1. Pb2ScSbO6 (lead scandium antimonate) (space group C2/c): r2SCAN formation energy per atom -2.06 eV per atom
2. Mg4CuAg3 (space group P4/mmm): r2SCAN real part of the dielectric function at 633 nm -14, absorptive part ε_2 of the complex permittivity for 633 nm light 22
3. LiCu3HfSe4 (space group P-43m): r2SCAN cell volume per atom 21.6 A^3/atom
4. Zr2Ta3W (space group R-3m): r2SCAN theoretical VBM–CBM gap 0.00 eV